DFT results

HISS gives a Be$_2$Zn$_3$SSe$_4$(100) slab (I$\bar{4}$m2) (3.8 Å film) (remark: doubtful: it includes the strain energy of another functional's geometry) a γ$_{surf}$ of 0.31 J/m^2.